DFT results

## orthorhombic ordered Na$_{0.5}$Li$_{0.5}$AgCl$_2$ in No. 25
PBEsol results
average distance d$_{avg}$ from Li to the 6 nearest atoms: 2.663 angstrom

## orthorhombic NaLi$_5$CdBr$_8$ in No. 71
PBEsol results
average distance d$_{avg}$ from Li to the 6 nearest atoms: 2.751 angstrom

## monoclinic LiCaHSiO$_4$ in No. 4
PBEsol results
average distance d$_{avg}$ from Li to the 6 nearest atoms: 2.262 angstrom